When Sn substituting for Zn in Ir2Zn2Ga (P4/mbm) (1 in 12) is calculated with r2SCAN+SOC, the density of states within about 0.4 eV of the Fermi level is 0.313 states/eV per atom.
We ran PBEsol on KTlSe2 (I4/mcm) and found that its energy of formation is -0.64 eV per atom.
We ran PBEsol on a film, in (110) orientation, of FeMn₄Ni₄Pt (ca. 9 Å thick, in the ordered crystal's own setting, outermost Mn sites occupied by Cr) and found that its mean distance to the nearest neighbour is 2.437 Å, its height between the outermost atoms is 8.459 Å and its distance from a replaced site to the nearest atom of the rest of the film is 2.483 Å.
We ran r2SCAN on BaIn6Ga2 (P4/mmm) and found that its volume is 26.3 Å³ per atom.
We ran N12 on neutral Se_Al (site 1 of 2) in Al₂SeTe₃Zn (P1) (35-atom supercell) and found that its net spin moment of the cell is 1 μB and its largest spin moment on one atom is 0.200 μB.
When AlBiO₃ (Pnma) is calculated with SevenNet-l3i5 (machine-learned potential), the volume is 11.1 Å³ per atom.
When neutral Pd_Pt (site 3 of 4) in Ge₂PdPtTi₂ (Pm) (48 atoms per supercell, pure elements as reference) is calculated with SOGGA11 (remark: doubtful: it includes the strain energy of another functional's geometry), the defect formation energy is 0.78 eV.
When neutral Si_Ti in Ni₅SiTi (P4/mmm) (28 atoms per supercell, pure elements as reference) is calculated with HSE06 (remark: doubtful: it includes the strain energy of another functional's geometry), the defect formation energy is 0.02 eV.
We ran LDA on the (001) surface of KNaZnO2 (C2/c) (6.7 Å film) (remark: doubtful: it includes the strain energy of another functional's geometry) and found that its surface energy is 0.64 J/m².
We ran r2SCAN on Y_In in GaIn₆N₇ (R3̄) (1 out of 12) and found that its substitution energy is -4.20 eV.
When Te substituting for P (6-fold site) in Mo2P3 (P-6m2) (1 in 21) is calculated with r2SCAN+D3(BJ), the density of states within about 0.4 eV of the Fermi level is 0.268 states/eV per atom.
When Mg4Ac4Ge4I3Br (Pm) is calculated with rev-vdW-DF2, the energy of formation is -1.09 eV per atom.